First-principles data

1. bare amorphous Al2O3, bis(ethylcyclopentadienyl)ruthenium adsorbed on a full inhibitor layer of (dimethylamino)trimethylsilane (bound by SiMe3(NMe2) → SiC4H12N* + CH3*; 0.9 per nm²), 1.11 nm² cell: r²SCAN+rVV10 (remark: one patch of a glass that a learned potential made) shortest H–Al distance between the molecule and the surface (H in the molecule, Al in the surface) 2.98 Å, height of the precursor Ru atom above the topmost heavy atom of the undisturbed layer 0.6 Å, net Bader charge on the adsorbed molecule -0.02 e